{"formula": "monoclinic ZrO2", "sg": "P21/c", "case": "La on Zr's site next to a vacancy of O, charge 0, spin 1/2, on the O site with 3 Zr at a mean 2.09 Å, about C1 symmetry, nucleus: Zr with 6 O at 2.07 to 2.17 Å, 3.6 Å from the atom with the most spin", "xc": "PBEsol on HSE06 geometries", "remark": "hardly checked against measurements for such a metal; the orbital term is left out, and may be large; the isotropic part lacks core polarization", "axial hyperfine parameter b of ⁹¹Zr (defined by A∥ = a + 2b) [MHz]": -13.0}